Calculated properties

1. Ni4AgAuSn2 (P4/mmm), +1.5% biaxial strain in the (001) plane: LAK near-Fermi-level density of states (DOS, window half-width ≈ 0.2 eV) 0.526 states/eV per atom